Formula & System & Theory & Remark & Result \\
\hline
Si_In with added H near the a-HfO2/a-In2O3 interface & z = 3.1 Å into amorphous In2O3, with z = 0 at interface 1 & HSE & one site in one model; includes a wider rearrangement of the stack; not checked against measurements & energy required to remove the H atom to a free neutral atom at fixed defect charge +2 4.77 eV; binding energy with respect to atomic H (positive = exothermic binding) at EF = EV of amorphous In2O3 5.61 eV; E_bind of H (isolated-atom reference, positive = stable against loss of the atom), EF at mid-gap of amorphous In2O3 4.59 eV; E_bind of H (isolated-atom reference, positive = stable against loss of the atom), EF at the amorphous In2O3 CBM 3.41 eV \\
beta-Si3N4 & phosphorus-for-silicon substitution neighboring a nitrogen-site vacancy, most stable configuration of each charge state & DD-r2SCAN & not checked against measurements & relaxation volume at charge +2, Fermi level at the top of the valence band -1.9 Å3; Ω_rel for q = +2 with EF at the conduction-band minimum 2.6 Å3; dΔE_f/dε for (001) in-plane biaxial strain (positive in tension), q = +2, εF = 0 at the VBM -88 meV/%; strain sensitivity of the defect formation energy under [100] uniaxial tensile stress, signed minimum over orientations (q = +2, Fermi level at VBM) -93 meV/%; strain coefficient of the formation energy (tension positive) for uniaxial loading along [100] with free lateral relaxation, most positive over orientations, charge +2, Fermi level at EV 74 meV/% \\
amorphous mixed oxide of indium, gallium and zinc in the atomic proportions 4:1:1 & O atom (bonded to 4 In; to 3 In and 1 Zn without the defect; 2.50 Å from the defect) at interstitial H (charge -1; as H on metal; nearest metals Zn at 1.7 Å, In at 2.3 Å, In at 2.4 Å, In at 2.5 Å and In at 3.0 Å) & HSE06 on r2SCAN geometries & such values missed their lab check; a learned potential made the glass; usually not the lowest form at this charge; includes a lasting rearrangement of the glass & ¹⁷O NMR quadrupolar coupling parameter C_Q -1.63 MHz \\
the reaction CH2CH* → CH2* + CH* on Al/Ni-terminated NiAl(110) & - & rev-vdW-DF2 & - & C–C separation in the transition state of the bond undergoing scission 2.04 angstrom; transition-state imaginary-mode wavenumber with immobile slab atoms, sign dropped 391 cm-1; net Bader charge of the adsorbate at the transition state -1.74 e; E_ZPE(TS) − E_ZPE(IS) -0.09 eV \\
amorphous Si2N2O with surface concentrations [NH2] = 1.7 nm⁻², [OH] = 3.4 nm⁻² and [NH] = 3.4 nm⁻² & etch step (*NH)(*O)SiF2 + HF(g) + HF(g) → (*O)SiF3···*NH2 + HF(g) (HF adding across the Si-N back bond, with a second HF as the proton's relay; once the site has reacted with 1 HF), Si–F = 1.58/1.60 Å, Si–O = 1.62 Å and Si–N = 1.68 Å at the reacting Si before the step, 1.18 nm² supercell & rev-vdW-DF2//r2SCAN+rVV10 & not checked against measurements; one patch of a glass that a learned potential made; one site of one small amorphous model; the surface is metastable, as it has a lower form & co-adsorption energy of the two reactant molecules (negative if bound) -1.24 eV; net energy change from separated reactants to separated products at the best site located -0.48 eV \\
monoclinic HfO2 & hydrogen in an interstitial position, charge 0, spin 1/2, about C1 symmetry, nucleus: O with 3 Hf at 2.05 to 2.14 Å and 1 H at 2.18 Å, 2.18 Å from the atom with the most spin & HSE & this charge is never the stable one & ¹⁷O A-tensor eigenvalue of smallest magnitude -12.3 MHz; intermediate-magnitude principal value of the ¹⁷O hyperfine tensor -12.5 MHz; ¹⁷O principal hyperfine coupling constant (largest in magnitude) -26.8 MHz; A_iso^core(¹⁷O) 3.50 MHz \\
gaseous MoO & name: molybdenum monoxide & ωB97M-V//ωB97X-D3(BJ) & not checked against measurements; a ground state's spin is unsure & EA_ad 1.18 eV; vertical electron detachment energy of the anion 1.19 eV \\
Ca-Hf co-doped wurtzite GaN with 12.5% Ca and 12.5% Hf on the cation sites & 0 GPa, one Ga36Ca6Hf6N48 quasirandom supercell, spatially uniform +P to −P switching through P6_3/mmc & LDA & the same calculation in r2SCAN+rVV10 missed its lab check; real films switch at far lower fields & intrinsic coercive field from the maximum slope of the switching path, forward 23.1 MV/cm; intrinsic coercive field for backward switching, from the steepest slope of the energy path 23.5 MV/cm \\
twinned bicrystal of MnP-type NiSi with nitrogen in the interstices of its (110) twin boundary & solute concentration per unit boundary area: 2.94 nm⁻² & r2SCAN + Landauer transport & this method missed its lab check on pure metals' clean boundaries & additional specific resistance due to the solute 0.72 fΩ m²; Sharvin-corrected specific resistance 1.89 fΩ m²; mean electron reflectivity 53.4 %; G/A (Landauer) 0.2820 ×10¹⁵ S/m² \\
Co at the Σ5 (310)[001] symmetric tilt grain boundary in fcc Ir & substituting on the most open Ir site, one solute atom per 0.94 nm² & r²SCAN & this method missed its lab check & solute segregation energy, referenced to a substitutional site in bulk Ir (negative values favour segregation) 0.06 eV \\
4H-SiC & rhodium-for-silicon substitution, substitution at the 2b Wyckoff site, 4-fold coordinated by carbon, mean distance 1.89 Å, chemical potentials set to those of the pure elements & r2SCAN with HSE06 band edges & not checked against measurements & defect formation energy at mid-gap 4.30 eV; equilibrium charge state for a mid-gap Fermi level 1 e \\
BCl3* → BCl2* + Cl* on Rh(211) & - & RPBE//rev-vdW-DF2 & not checked against measurements & reaction energy for separately adsorbed reactants and products -0.68 eV \\
gas-phase dissociative ionization e⁻ + ZrEtCl2 → ZrEtCl⁺ + Cl + 2 e⁻ & - & PBE0-D3(BJ)//ωB97X-D3(BJ) & not checked against measurements & thermochemical onset at 0 K 11.66 eV \\
bare W(110) slab & reaction OctPO3H2 → C8H18O3P* + H* (by C-H scission; OctPO3H2 = octylphosphonic acid), cell footprint 1.48 nm² & optB88-vdW//r2SCAN+rVV10 & r2SCAN+rVV10 missed its lab check on barriers; crowded by its periodic images & activation energy from the adsorbed state 0.89 eV; apparent barrier (transition state vs. separated reactants) -1.43 eV \\
bare Ru(0001) slab & reaction HfCl4 → HfCl3* + Cl* at a full inhibitor layer of 1-hexyne (bound by BuCCH → C6H9* + ½ H2; 6.3 per nm²), cell footprint 1.57 nm² & r2SCAN+rVV10 & not checked against measurements; from a constrained structure, not a true saddle; the inhibitors move aside, over an unknown barrier & apparent barrier (transition state vs. separated reactants) 6.02 eV; activation energy from the adsorbed state 6.36 eV; inhibitor-induced shift in transition-state energy (inhibited minus uninhibited surface, each at its best site) 8.83 eV \\
an O vacancy near the interface of Hf0.5Zr0.5O2/SiO2 on Si(001) & 1.7 Å into the amorphous SiO2 from interface 3, the second interface of SiO2 with Hf0.5Zr0.5O2, at a site bonded to 2 Si & TASK & one site in one model; a metastable level in HSE06; not converged with the cell's size; the same calculation in HSE06 missed its lab check & ε(+2/+1) − E_VBM, Si 0.80 eV \\